[ωB97M-V/SMD//B3LYP-D4] Si(NH2)3-NHSiH3 + H3O⁺ acid hydrolysis reaction in water (Si–N cleavage, silicon nitride cluster model), explicit solvation by 3 further H2O, 1 mol dm⁻³ etchant, by an associative mechanism (remark: this method missed its lab check): relative Gibbs energy of intermediate 3 (adduct, 25 °C, separated reactants = 0) = -24.5 kJ/mol, ΔG(TS4) vs. separated reactants (3 H transfers, 25 °C) = -11.3 kJ/mol, ΔG of adduct intermediate IM4 with respect to the separate reactants at 25 °C = -95.8 kJ/mol, G_rel of the 5th intermediate (adduct, T = 25 °C, referenced to separated reactants) = -48.9 kJ/mol, Gibbs energy of the sixth transition state relative to the separated reactants (H transfer, 25 °C) = -46.6 kJ/mol, free-energy change for forming the sixth intermediate (adduct) from the separated reactants at 25 °C = -63.9 kJ/mol
[PBE0-D3(BJ)/SMD//B3LYP-D4] Si–N bond cleavage in the silicon oxynitride cluster model Si(OSiH3)2(NH2)-NHSiH3 by HF in aqueous solution, explicit solvation by 3 further H2O, 1 mol dm⁻³ etchant, by an associative mechanism (remark: this method missed its lab check): relative Gibbs energy of intermediate 3 (adduct, 25 °C, separated reactants = 0) = -33.5 kJ/mol, ΔG(TS4) vs. separated reactants (Si–N cleavage, 25 °C) = -16.3 kJ/mol, relative Gibbs energy of the post-reaction complex (25 °C, separated reactants as zero) = -60.3 kJ/mol
[r2SCAN-D4/SMD//B3LYP-D4] Si(NHSiH3)2F-NHSiH3 + H3O⁺ acid hydrolysis reaction in water (Si–N cleavage, silicon nitride cluster model), explicit solvation by 3 further H2O, 1 mol dm⁻³ etchant, by an associative mechanism (remark: this method missed its lab check): relative Gibbs energy of intermediate 3 (adduct, 25 °C, separated reactants = 0) = 7.8 kJ/mol, ΔG(TS4) vs. separated reactants (Si–N cleavage, 25 °C) = 20.2 kJ/mol, relative Gibbs energy of the post-reaction complex (25 °C, separated reactants as zero) = -36.3 kJ/mol
[r2SCAN-D4/SMD//B3LYP-D4] aqueous Si-N scission of Si(NH2)3-NHSiH3 (SiN cluster model) by 2 HF, 3 more waters included explicitly, 1 mol dm⁻³ etchant with its components already associated, proceeds associatively (remark: this method missed its lab check): relative Gibbs energy of intermediate 3 (adduct, 25 °C, separated reactants = 0) = -103.3 kJ/mol, ΔG of adduct intermediate IM4 with respect to the separate reactants at 25 °C = -69.2 kJ/mol, TS5 Gibbs free energy w.r.t. reactants at infinite separation (H transfer, 25 °C) = -67.1 kJ/mol, G_rel of the 5th intermediate (adduct, T = 25 °C, referenced to separated reactants) = -66.3 kJ/mol, free energy of the sixth transition state (Si-N bond breaking) relative to the isolated reactants at 25 °C = -57.2 kJ/mol, relative Gibbs energy of the post-reaction complex (25 °C, separated reactants as zero) = -109.9 kJ/mol